crystal	space group	system	theory	result
Ca$_{4}$P$_{2}$Te	I-42d, #122	conduction electrons	r2SCAN+SOC	Seebeck coefficient α for a doping density of 1e+18/cm³ at 300 K -695 μV K⁻¹; Seebeck coefficient α for a doping density of 1e+19/cm³ at 300 K -497 μV K⁻¹; Seebeck coefficient α for a doping density of 1e+20/cm³ at 300 K -302 μV K⁻¹; Seebeck coefficient α for a doping density of 1e+21/cm³ at 300 K -128 μV K⁻¹
BaGe$_{2}$F$_{6}$	C2/c, #15	conduction electrons	r2SCAN+SOC	peak thermoelectric power factor per relaxation time at 300 K 19 ×10¹⁰ W/(m K² s); peak thermoelectric power factor per relaxation time at 600 K 27 ×10¹⁰ W/(m K² s); peak thermoelectric power factor per relaxation time at 900 K 31 ×10¹⁰ W/(m K² s)